Calculated properties

Compound; Symmetry; Case; Method; Remark; Result
BeHgS2; P-4m2; boron substituting for beryllium, 1 of 8 replaced; LDA; doubtful: it includes the strain energy of another functional's geometry; substitution energy E_sub 3.10 eV
NbW3Se6Te2; P3m1; sulfur substituting for tellurium (site 1 of 2), 1 of 8 replaced; rVV10; -; density of states within about 0.4 eV of the Fermi energy 0.291 states/eV per atom
ordered Co5Mo0.5W0.5Si4; I4/mmm; -; BEEF-vdW; doubtful: it includes the strain energy of another functional's geometry; E_mix (ref. Co5WSi4 and Co5MoSi4, both P4/mmm) -0.935 meV/atom
La2Co3Ir3Rh4; Imm2; -; r²SCAN; doubtful: it includes the strain energy of another functional's geometry; E_mix (ref. LaIr3Rh2 and LaCo3Rh2, both P6/mmm) 4.362 meV/atom
In2Al4AsSb5; P1; -; r²SCAN; -; "a-axis lattice constant 4.378 Å; cell length b 7.234 Å; cell length c 11.59 Å"
VPtB; Cmcm; (001) slab, 4.4 Å slab; HSE06; doubtful; workfunction 4.98 eV
Pd5ZnSe; P4/mmm; -; BEEF-vdW; -; density of states within about 0.4 eV of the Fermi energy 0.331 states/eV per atom
BaSr2RhO5; Immm; (100) slab, 7.6 Å slab; r²SCAN; -; largest local magnetic moment (spin contribution) 0.651 μB